First-principles data

Task: estimate the r²SCAN+rVV10 result for La5Bi4Te (Immm).
Answer: shear modulus G 31 GPa and Young's modulus E 78 GPa

Q: What does r²SCAN give for B2 ScCo?
A: The magnetic moment is 0.00 μB per atom.

Q: What does r²SCAN+rVV10 give for the (100) surface of Sc3AsTe3 (P21/m)?
A: The surface energy σ is 0.47 J m⁻².

Q: What does r²SCAN+rVV10 give for Tl2PdF6 (Fm-3m)?
A: The shear modulus G is 8 GPa and the Young's modulus E is 23 GPa.